DFT results

Within PET-OMat-S (machine-learned potential), rock salt titanium nitride (space group Fm-3m) (+1% uniaxial strain along [001]) is found to have an energy difference ΔE with respect to the unstrained lattice of 1.284 meV/atom and a uniaxial normal stress (compression negative) of 4.241 GPa.
Within MS2, a freestanding sheet of NbWS2Te2 (+0.5% biaxial strain in its plane) is found to have a N(E) within ~0.2 eV of EF of 0.616 states/eV per atom.